Computed values

Task: estimate the r2SCAN with semicore states result for a Ga atom (bonded to 4 O at 1.84 to 1.89 Å) (the higher in coupling of 2 such) in a-InGaZnO4 (cooling rate 270 K/ps) (no defects, quench #1) (remark: such values missed their lab check; a learned potential made the glass).
Answer: ⁷¹Ga C_Q 15.2 MHz